Within DD-PBE0 on HSE06 geometries, Ta on the Si site in 4H-SiC (4H polytype, charge 0, spin 1/2, on the quasi-cubic site of Si, about C1 symmetry, nucleus: Si with 4 C at 1.85 to 1.89 Å, 3.18 Å from the atom with the most spin, mean of 2 alike) (remark: not fully relaxed; the isotropic part lacks core polarization) is found to have an isotropic ²⁹Si hyperfine coupling a of -31.2 MHz and an axial ²⁹Si hyperfine coupling b (A∥ = a + 2b) of -1.54 MHz. Within PBEsol on HSE06 geometries, a Te substitutional adjacent to a Te substitutional in Si (charge +1, spin 1/2, about C3v symmetry, nucleus: Si with 4 Si at 2.34 to 2.36 Å, 5.75 Å from the atom with the most spin, mean of 3 alike) (remark: probably depends on the cell's size; the isotropic part lacks core polarization) is found to have an isotropic ²⁹Si hyperfine coupling a of -17.8 MHz and an axial ²⁹Si hyperfine coupling b (A∥ = a + 2b) of -0.38 MHz.